Computed values

With PBEsol, we obtain for ScInW2N6 (space group Pm) (-1% biaxial strain in the (100) plane) a volume of 14 Å³/atom.